DFT results

* hexagonal TiCuAl (P-62m): r²SCAN states at the Fermi level 0.69 per eV per atom
* Ni3InAs (Pmmn): r²SCAN states at the Fermi level 0.50 per eV per atom